Calculated properties

According to revPBE, rhombohedral Al₂PAs in R3m, rhombohedral (remark: doubtful: it includes the strain energy of another functional's geometry) has an enthalpy of formation of -0.55 eV atom⁻¹.
At the r2SCAN meta-GGA level, tetragonal NbW₂CrP₂ in P4mm, tetragonal (remark: doubtful: it includes the strain energy of another functional's geometry) shows an enthalpy of formation of -0.22 eV atom⁻¹.
According to r2SCAN meta-GGA, D022 NbAl3 in I4/mmm has an enthalpy of formation of -0.49 eV atom⁻¹.
According to r2SCAN meta-GGA, cubic YLu₃Ni₄Sb₄ in P-43m, cubic has an enthalpy of formation of -0.97 eV atom⁻¹.